Calculated properties

Na4Pm3YS8 (R-3m) by r2SCAN meta-GGA → electron density-of-states effective mass 0.84 m0, CB effective density of states at 300 K 1.9e+19 per cm³, ΔE to next CB 0.03 eV, hole mass 1.4 m0, hole density-of-states effective mass 3.7 m0, effective density of states in the valence band at 300 K 1.8e+20 per cm³